Calculated properties

* Rh (metallic rhodium) (Fm-3m), cleavage along a (111) plane decorated with H interstitials, 15.99 H nm⁻² = 1 H per 2D primitive cell, cell charge q = 0, layer spacing d = 2.19 Å at the cut, H-bearing surface relaxed after cleavage: DFT-r2SCAN Bader charge on H -0.14 e, closest H-Rh contact 1.83 Å, height of hydrogen relative to the outermost substrate atom 0.97 Å
* TiTaN2 (I41/amd), interstitial hydrogen diffusion, highest-energy transition state of (001) in-plane migration, H neighboring 1 N: DFT-r2SCAN (remark: the real crystal is probably full of vacancies, unlike this ideal one) Bader charge on H -0.08 e, V_Bader(H) 2.5 Å^3
* an extra H atom in amorphous Ta50C25N25, in one cell, at the highest saddle of the easiest endless path, with nearby atoms Ta 1.76, Ta 1.80, Ta 1.81, N 1.97 Å away: DFT-r2SCAN (remark: a learned potential made the glass) H Bader charge -0.51 e, H partial volume (approx.) 4.6 Å^3, displacement of the most displaced host atom (N) 0.18 Å